{"compound": "YHCl", "space_group": "R-3m, No. 166", "method": "r2SCAN+rVV10", "average volume per atom [Å3/atom]": 18.4}
{"compound": "β-silver bismuth selenide", "method": "r2SCAN, of the electrons alone, at long wavelengths", "Δn": 0.459, "refractive index n": 4.376}
{"compound": "Sr3Ag2", "space_group": "R-3", "method": "r2SCAN+rVV10", "magnetization M [μ_B/atom]": 0.00}
{"compound": "LiAuSe", "space_group": "Cmme", "method": "r2SCAN+rVV10", "ρ_calc [g cm⁻³]": 7.38, "energy relative to competing phases [meV/atom]": 64, "cohesive energy (E_coh) [eV per atom]": 3.39}